rev-vdW-DF2 predicts that SiH2I2(ads) → SiH2I(ads) + I(ads) on Si-terminated TaSi2(10-12) (remark: this method missed its lab check; it probably has a faster way to split) has an activation energy (E_a) relative to the adsorbed reactant state of 0.14 eV and a saddle-point energy with respect to the gaseous reactant of -1.02 eV.